DFT results

Within LAK on r²SCAN geometries, an H atom (neighbours Zn at 1.68 Å (which has 3 O), Zn at 1.71 Å (3 O); nearest O at 2.60 and 2.87 Å) at an O vacancy holding one H (charge +1; as H on metal; the missing O was bonded to 2 Ga and 2 Zn; nearest metals Zn at 1.8 Å, Zn at 2.0 Å, Ga at 2.5 Å, Zn at 3.0 Å and Ga at 3.0 Å) in amorphous gallium-zinc oxide (1:1 Ga:Zn) (remark: such values missed their lab check, which had only other elements; a learned potential made the glass) is found to have a quadrupole coupling C_Q of ²H of 0.062 MHz and a field-gradient asymmetry η of 0.38.